CoCuAl2 (Fm-3m)
functional: r2SCAN
density of electronic states g(E) within roughly 0.4 eV on either side of the Fermi level: 0.515 states/eV per atom

orthorhombic CdCu$_{2}$PbTe$_{4}$ (Fmm2, orthorhombic)
functional: PBEsol
density of electronic states g(E) within roughly 0.4 eV on either side of the Fermi level: 0.367 states/eV per atom

tetragonal As$_{2}$ScTi$_{3}$ (I4mm, tetragonal), neutral vacant Sc site, 30-atom supercell
functional: r2SCAN
density of electronic states g(E) within roughly 0.4 eV on either side of the Fermi level: 0.903 states/eV per atom

orthorhombic ordered W$_{0.5}$Mo$_{0.5}$Ru$_{2}$Ir (Amm2, orthorhombic), neutral Ru antisite on the Ir site, 32-atom supercell
functional: r2SCAN
density of electronic states g(E) within roughly 0.4 eV on either side of the Fermi level: 0.700 states/eV per atom

monoclinic Bi$_{3}$Cd$_{2}$Ge$_{2}$P (C2, monoclinic)
functional: r2SCAN
density of electronic states g(E) within roughly 0.4 eV on either side of the Fermi level: 0.100 states/eV per atom

monoclinic B$_{2}$CS$_{3}$Zr$_{6}$ (C2/m, monoclinic)
functional: r2SCAN+SOC
density of electronic states g(E) within roughly 0.4 eV on either side of the Fermi level: 0.319 states/eV per atom

Ti2Ru (I4/mmm)
functional: PBEsol
density of electronic states g(E) within roughly 0.4 eV on either side of the Fermi level: 1.007 states/eV per atom

D019 MoCo3 (P63/mmc), Cu substituting for Mo, 25% Cu
functional: WC
density of electronic states g(E) within roughly 0.4 eV on either side of the Fermi level: 1.136 states/eV per atom
spin polarization near E$_{F}$: -26.85 %
total spin magnetic moment of the cell: 8.34 μB
maximum site-projected spin moment: 1.106 μB

hexagonal Hf$_{5}$Ir$_{3}$ (P6$_{3}$/mcm, hexagonal), Au replacing Ir, 8.33% Au-doped
functional: r2SCAN
density of electronic states g(E) within roughly 0.4 eV on either side of the Fermi level: 0.814 states/eV per atom

V3N2 (R-3c), neutral V vacancy, 40-atom cell
functional: BEEF-vdW
density of electronic states g(E) within roughly 0.4 eV on either side of the Fermi level: 0.636 states/eV per atom

YPd2Sn (P63/mmc), neutral Sn-on-Y antisite, 32-atom cell
functional: HSEsol
density of electronic states g(E) within roughly 0.4 eV on either side of the Fermi level: 0.332 states/eV per atom

tetragonal Ge$_{2}$WZr$_{2}$ (P4/mbm, tetragonal)
functional: mBEEF
density of electronic states g(E) within roughly 0.4 eV on either side of the Fermi level: 0.350 states/eV per atom

trigonal ordered Hf$_{0.2}$Zr$_{0.8}$Se$_{1.4}$Te$_{0.6}$ (P3m1, trigonal), Bi replacing Zr (site 1 of 4), 25% Bi-doped
functional: SCAN+rVV10
density of electronic states g(E) within roughly 0.4 eV on either side of the Fermi level: 0.252 states/eV per atom

cubic Hf$_{6}$InSb (Pm$\bar{3}$, cubic), Pb replacing Sb, 1/4 substitution
functional: r2SCAN
density of electronic states g(E) within roughly 0.4 eV on either side of the Fermi level: 0.999 states/eV per atom

C15 ScIr2 (Fd-3m)
functional: LDA
density of electronic states g(E) within roughly 0.4 eV on either side of the Fermi level: 0.804 states/eV per atom

Ni2AuInSb (P3m1), neutral Sb vacancy, 45-atom cell
functional: PBEsol
density of electronic states g(E) within roughly 0.4 eV on either side of the Fermi level: 0.499 states/eV per atom

Nb12CuPb3 (Fm-3)
functional: r2SCAN
density of electronic states g(E) within roughly 0.4 eV on either side of the Fermi level: 1.209 states/eV per atom
mixing energy relative to Nb$_{3}$Cu and Nb$_{3}$Pb in the Pm$\bar{3}$n structure: 33.96 meV per atom

WC-type tantalum nitride, Ga replacing Ta, 1/18 substitution
functional: r2SCAN
density of electronic states g(E) within roughly 0.4 eV on either side of the Fermi level: 0.228 states/eV per atom

CGaTi$_{2}$ MAX phase, W replacing Ti, 1/16 substitution
functional: PBEsol
density of electronic states g(E) within roughly 0.4 eV on either side of the Fermi level: 0.371 states/eV per atom

tetragonal Au$_{3}$Mg$_{2}$Sc$_{2}$Zn (P$\bar{4}$m2, tetragonal), Pb replacing Mg, 1/8 substitution
functional: HSE06
density of electronic states g(E) within roughly 0.4 eV on either side of the Fermi level: 0.385 states/eV per atom

orthorhombic Ir$_{3}$Mg$_{2}$Zn$_{3}$ (Amm2, orthorhombic)
functional: r2SCAN+SOC
density of electronic states g(E) within roughly 0.4 eV on either side of the Fermi level: 0.467 states/eV per atom

hexagonal BHf$_{3}$Ni$_{2}$Rh$_{3}$ (P$\bar{6}$2m, hexagonal)
functional: r2SCAN+rVV10
density of electronic states g(E) within roughly 0.4 eV on either side of the Fermi level: 0.405 states/eV per atom

trigonal Au$_{3}$BiIn$_{4}$Sn (P3m1, trigonal), Zn replacing In (site 4 of 4), 1/16 substitution
functional: r2SCAN
density of electronic states g(E) within roughly 0.4 eV on either side of the Fermi level: 0.345 states/eV per atom

Ba2HfNbO6 (I4/mmm, no. 139), selenium dopant on an oxygen site (Se(O)), on 1 of 18 sublattice sites
functional: r2SCAN
density of electronic states g(E) within roughly 0.4 eV on either side of the Fermi level: 0.264 states/eV per atom